First-principles data

compound	symmetry	case	measured	method	work function [eV]
CoAs2	P21/c	(100) surface, ending in As over Co	-	r2SCAN	5.01
BaPd5(10-11)	P6/mmm, No. 191	a half layer of Pd termination above Pd and BaPd2	-	r2SCAN	3.96
Mg2PtZn3(01-12)	R-3m, No. 166	Mg termination above PtZn	-	r2SCAN	3.77
vasilite (Pd16S7)	-	(100) surface, S (out of 3 S) termination above 2 Pd	-	r2SCAN	4.96
Sc3ZrSb4(110)	Cmmm, No. 65	a half layer of Sc termination above 2 Sb	-	r2SCAN+rVV10	2.46
Y3RhSi2	Pnma	(100) surface, ending in Si over Y	-	r2SCAN	3.38
Ni5Pt6(1-12)	P1, No. 1	Ni5Pt6 termination above Ni5Pt6	-	r2SCAN	5.19
LaZn2Al(001)	Cmcm, No. 63	a half layer of Zn termination above LaAl	-	r2SCAN	3.53
Ir3Si7	Im-3m	(111) surface, ending in half a plane of Si over Ir3Si3	-	r2SCAN	4.71
Ca5AuZn2	I4/mcm	(110) surface, ending in Zn over Ca4Zn2	-	r2SCAN	3.33
Sc4Pd3Cu(100)	P4/mmm, No. 123	a half layer of Sc termination above Pd3Cu	-	r2SCAN	3.17
Sc4AsS2	Cmcm	(100) surface, ending in Sc4AsS2 over Sc4AsS2	-	r2SCAN	3.47
Ag3Sn(001)	I4/mmm, No. 139	2 Ag termination above AgSn	-	r2SCAN	4.07
Ca12Zn5In(101)	Immm, No. 71	Zn termination above Ca	-	r2SCAN	3.01
Sc3ZrO(110)	Cm, No. 8	2 Sc termination above O	-	r2SCAN	3.04
WRu3(10-11)	P63/mmc, No. 194	WRu termination above 2 Ru	-	r2SCAN	4.54
MgGa2(10-10)	P63/mmc, No. 194	Mg termination above Ga	-	r2SCAN	3.49
TbNi4Au(111)	F-43m, No. 216	Au termination above Ni	-	r2SCAN	4.81
La3Se4(100)	I-43d, No. 220	2 Se termination above 2 La	-	r2SCAN+rVV10	3.00
Rh2VSn(001)	I4/mmm, No. 139	2 Rh termination above VSn	-	r2SCAN	4.52
Sr6Nb7O21	R-3	(10-11) surface, ending in O over NbO2	-	r2SCAN	2.88
Sc8Ru2Ga(011)	Imm2, No. 44	a half layer of Sc termination above Ga	-	r2SCAN	3.42
Ca3Co4P4(211)	I-43m, No. 217	Ca (out of CaCoP) termination above P	-	r2SCAN	2.69
MnCo5Al6	Cmmm	(100) surface, ending in MnCo5Al6 over MnCo5Al6	-	r2SCAN	4.80
MgPd5(131)	Cmmm, No. 65	MgPd5 termination above MgPd5	-	r2SCAN	4.82
MoNiP2(10-14)	P63/mmc, No. 194	P termination above P and Mo2Ni2	-	r2SCAN	4.97
Mg2Rh3Zn(001)	Cmmm, No. 65	3 Rh termination above Mg2Zn	-	r2SCAN	4.32
Fe5Co6Al(011)	Immm, No. 71	a half layer of Fe termination above Co and Al	-	r2SCAN	4.17
BaPtTaO6(10-11)	P312, No. 149	2 O termination above Ta	-	r2SCAN	6.10
Ta3SiC2	P63/mmc	(0001) surface, ending in Si over Ta	-	r2SCAN	5.83
delta′-niobium(III) nitride(10-11)	-	Nb termination above N	NbN (phase not stated): work function 3.92 eV	r2SCAN	3.71
Ca3Cu2Al7(01-12)	R-3m, No. 166	2 Al termination above Cu	-	r2SCAN	3.58